Formula	System	Method	Formed Ge-Ge bond length in the final state (FS) [Å]	Bond distance of the new H-Ge bond in the product state [Å]
clean Ge(111)-2x2, adatom model	reaction GeH4(g) → GeH3* + H* (dissociative adsorption; GeH3 goes to the Ge rest atom and H to the Ge adatom) at an adatom and the nearest rest atom (bare Ge and bare Ge), 1.66 nm² cell	r2SCAN+rVV10	2.42	1.55